Simulation summary

formula  space group  case  functional  remark  result
L12 Pt3Cr  Pm-3m, cubic  Re substitutional on Cr (Re_Cr), 1 in every 8 substituted  GGA-PBEsol  doubtful  substitution energy 0.9 eV
Zn2AgSc  F-43m, cubic  (110)-oriented surface, film thickness 4.5 Å  GGA-PBEsol  -  surface energy 1.2 J/m2